Calculations on orthorhombic Ru2BiO7 (I212121) with r²SCAN+DMFT at 600 K with no U on the anions yield a DMFT optical spectral weight below 0.5 eV relative to band theory of 95 %, a DMFT-calculated visible light transmission (VLT) through a 10 nm layer of 55 %, a solar absorptance αs of the smooth metallic surface (DMFT) of 54 %, an α(633 nm) from DMFT of 39.7 per μm, a reflectivity at 633 nm (DMFT) of 39 % and a calculated paramagnetic-state gap in the dynamical mean-field theory calculation of optical properties of 0.0 eV.
Calculations on monoclinic Ti5ZrN6 (C2/m) with r²SCAN+DMFT at 600 K with no U on the anions yield a DMFT optical spectral weight below 0.5 eV relative to band theory of 91 %, a visible light transmittance of a 10 nm metal film (DMFT) of 70 %, a solar absorptance αs of a planar surface (DMFT) of 27 %, an α(5000 nm) from DMFT of 69.4 per μm, a reflectivity at 5000 nm (DMFT) of 97 % and a calculated paramagnetic-state gap in the dynamical mean-field theory calculation of optical properties of 0.0 eV.
Calculations on cubic Ti4O3N (Pm-3m) with r²SCAN+DMFT at 600 K with no U on the anions yield a DMFT optical spectral weight below 0.5 eV relative to band theory of 78 %, a DMFT-calculated visible light transmission (VLT) through a 10 nm layer of 58 %, a solar absorptance αs of the smooth metallic surface (DMFT) of 15 %, an α(633 nm) from DMFT of 71.5 per μm, a reflectivity at 633 nm (DMFT) of 87 % and a calculated paramagnetic-state gap in the dynamical mean-field theory calculation of optical properties of 0.0 eV.
Calculations on rhombohedral Ti3Sc5N8 (R-3m) with r²SCAN+DMFT at 600 K with no U on the anions yield a DMFT optical spectral weight below 0.5 eV relative to band theory of 99 %, a visible light transmittance of a 10 nm metal film (DMFT) of 75 %, a solar absorptance αs of a planar surface (DMFT) of 50 %, an α(5000 nm) from DMFT of 50.9 per μm, a reflectivity at 5000 nm (DMFT) of 96 % and a calculated paramagnetic-state gap in the dynamical mean-field theory calculation of optical properties of 0.0 eV.
With r²SCAN+DMFT at 600 K with no U on the anions, we obtain for Co2AlRh3S8 (R3m) a DMFT optical spectral weight below 0.5 eV relative to band theory of 28 %, a visible light transmittance of a 10 nm metal film (DMFT) of 33 %, a solar absorptance αs of the smooth metallic surface (DMFT) of 60 %, an α(633 nm) from DMFT of 33.2 per μm, a reflectivity at 633 nm (DMFT) of 40 % and a paramagnetic-phase gap from DMFT optics of 0.0 eV.